DFT results

According to r²SCAN, copper incorporated on the nickel sublattice (next to 4 Fe, 4 Ni and 4 Pt) in tetragonal intermetallic Fe₃CoPtNi₃ in P4mm (sublattice concentration 1/12) has a ΔE_sub of 0.1 eV. According to r²SCAN, FePtCu2 in P4mm has an electronic density of states near the Fermi level (within about 0.2 eV) of 0.475 states/eV per atom, an average vF of 5.515 10⁵ m/s, a spin polarisation in the vicinity of the Fermi level of -39.75 % and a maximum atom-resolved spin moment of 3.068 μ_B. According to r²SCAN, the (112̄0) surface plane of rhombohedral CSi₈Sn in R3m (film 5.6 angstroms in thickness) has an electronic density of states near the Fermi level (within about 0.2 eV) of 0.100 states/eV per atom. At the rev-vdW-DF2 level, O substituting for P (site 2 of 2) in Ga4NP2As in Cm (1 in 8) (remark: doubtful: it includes the strain energy of another functional's geometry) shows a ΔE_sub of -1.4 eV.